DFT results

Formula, Symmetry, Functional, Theoretical band gap [eV]
VMoS2Se2, "C2/m, monoclinic", LDA, 0.0